{"compound": "Ni at the Σ19 (331)[1-10] symmetric tilt grain boundary in fcc Cu", "system": "occupying Cu lattice sites, 3.59 solutes per nm²", "method": "r2SCAN + Landauer transport", "remark": "this method missed its lab check on pure metals' clean boundaries; the solute hardly binds there; the solute's site lies off the boundary plane; may not be converged", "solute-induced increase in specific grain boundary resistance [fΩ m²]": 0.029, "ASR (area-specific resistance) [fΩ m²]": 0.284, "R̄ [%]": 24.7, "ballistic Landauer conductance per unit area [×10¹⁵ S/m²]": 0.8703}
{"compound": "ruthenium at a Σ3 (112)[1-10] symmetrical tilt grain boundary in face-centered cubic rhodium", "system": "occupying Rh lattice sites, 5.65 solutes per nm²", "method": "PBEsol + Landauer transport", "remark": "the same calculation in r2SCAN missed its lab check on pure metals' clean boundaries; the solute hardly binds there; the solute's site lies off the boundary plane; may not be converged", "solute-induced increase in specific grain boundary resistance [fΩ m²]": 0.059, "ASR (area-specific resistance) [fΩ m²]": 0.444, "R̄ [%]": 50.5, "ballistic Landauer conductance per unit area [×10¹⁵ S/m²]": 1.138}
{"compound": "B at the Σ3 (112)[1-10] symmetric tilt grain boundary (coherent twin) in bcc W", "system": "interstitial, 2.71 solute atoms/nm²", "method": "PBEsol+SOC + Landauer transport", "remark": "the same calculation in r2SCAN missed its lab check on pure metals' clean boundaries; may not be converged", "solute-induced increase in specific grain boundary resistance [fΩ m²]": 0.17, "ASR (area-specific resistance) [fΩ m²]": 1.35, "R̄ [%]": 51.4, "ballistic Landauer conductance per unit area [×10¹⁵ S/m²]": 0.3796}
{"compound": "(011)-twinned MnP-type NiSi with Ni replaced by Ti at the twin boundary", "system": "solute concentration per unit boundary area: 3.01 nm⁻²", "method": "PBEsol + Landauer transport", "remark": "the same calculation in r2SCAN missed its lab check on pure metals' clean boundaries; the functionals differ widely on the added resistance; may not be converged", "solute-induced increase in specific grain boundary resistance [fΩ m²]": -0.090, "ASR (area-specific resistance) [fΩ m²]": 1.69, "R̄ [%]": 49.2, "ballistic Landauer conductance per unit area [×10¹⁵ S/m²]": 0.2902}
{"compound": "fcc Ir Σ7(321)[-111] symmetric tilt GB with Ag solute", "system": "occupying Ir lattice sites, 1.21 solutes per nm²", "method": "LAK + Landauer transport", "remark": "the same calculation in r2SCAN missed its lab check on pure metals' clean boundaries; may not be converged", "solute-induced increase in specific grain boundary resistance [fΩ m²]": -0.015, "ASR (area-specific resistance) [fΩ m²]": 0.802, "R̄ [%]": 61.2, "ballistic Landauer conductance per unit area [×10¹⁵ S/m²]": 0.7639}
{"compound": "Mg solute at the (20-21)[1-210] STGB in hcp Ru", "system": "occupying Ru lattice sites, 1.39 solutes per nm²", "method": "LAK + Landauer transport", "remark": "the same calculation in r2SCAN missed its lab check on pure metals' clean boundaries; may not be converged", "solute-induced increase in specific grain boundary resistance [fΩ m²]": 0.1, "ASR (area-specific resistance) [fΩ m²]": 0.566, "R̄ [%]": 46.0, "ballistic Landauer conductance per unit area [×10¹⁵ S/m²]": 0.8123}